First-principles data

r2SCAN on HSE06 geometries run on wurtzite gallium mononitride (P6₃mc), point defect Fᵢ, charge 0, spin 1/2, about Cs symmetry, nucleus: Ga with 1 F at 1.87 Å and 3 N at 1.90 to 1.92 Å, 3.03 Å from the atom with the most spin (remark: this charge is never the stable one; the isotropic part lacks core polarization; in a test radical the isotropic part was over 25% off the all-electron value) finished: A_iso(⁶⁹Ga) = -3.24 MHz, ⁶⁹Ga anisotropic hyperfine parameter b (A∥ = a + 2b) = 0.13 MHz